Simulation summary

WMo<sub>5</sub>N<sub>6</sub> (C2/m) / PBE / shortest W–X distance (X in the first shell) 2.170 Å / longest W bond length in the first coordination shell 2.171 Å
ZrWGe4 (P2) / PBE / shortest W–X distance (X in the first shell) 2.661 Å / longest W bond length in the first coordination shell 2.935 Å
W<sub>2</sub>Mo<sub>2</sub>SSe<sub>7</sub> (Cm) / PBE+D3(BJ) / shortest W–X distance (X in the first shell) 2.410 Å / longest W bond length in the first coordination shell 2.541 Å
W4SeS7 (Cm) / PBE+D3(BJ) / shortest W–X distance (X in the first shell) 2.401 Å / longest W bond length in the first coordination shell 2.529 Å
WMoC<sub>2</sub>O<sub>2</sub> (Cm) / PBE+D3(BJ) / shortest W–X distance (X in the first shell) 2.093 Å / longest W bond length in the first coordination shell 2.127 Å
SnWO<sub>5</sub> (Cm) / r2SCAN / shortest W–X distance (X in the first shell) 1.798 Å / longest W bond length in the first coordination shell 2.276 Å
TaW7 (C2/m) / PBEsol / shortest W–X distance (X in the first shell) 2.717 Å / longest W bond length in the first coordination shell 2.761 Å
WMoS<sub>2</sub>Te<sub>2</sub> (Cm) / r²SCAN+D3(BJ) / shortest W–X distance (X in the first shell) 2.386 Å / longest W bond length in the first coordination shell 2.386 Å
Hf<sub>2</sub>WTiO<sub>8</sub> (Pm) / PBEsol / shortest W–X distance (X in the first shell) 1.898 Å / longest W bond length in the first coordination shell 2.044 Å
W<sub>2</sub>MoSi<sub>6</sub> (C2/m) / PBEsol / shortest W–X distance (X in the first shell) 2.606 Å / longest W bond length in the first coordination shell 2.622 Å
WMo<sub>3</sub>N<sub>4</sub> (P2/m) / PBE / shortest W–X distance (X in the first shell) 2.170 Å / longest W bond length in the first coordination shell 2.172 Å
W<sub>4</sub>SSe<sub>7</sub> (Pm) / PBE+D3(BJ) / shortest W–X distance (X in the first shell) 2.410 Å / longest W bond length in the first coordination shell 2.543 Å